| crystal | system | functional | net spin on all the In atoms [electrons] | net spin on all the Mg atoms [electrons] | net spin on all the O atoms [electrons] |
|---|---|---|---|---|---|
| bixbyite In2O3 | Mg-vacancy pair (Mg_{In}–V_{In}), charge 0, spin 1, on the In site with 6 O at a mean 2.18 Å and the In site with 6 O at a mean 2.19 Å, about C1 symmetry | DFT-HSE06 | 0.00 | 0.00 | 2.00 |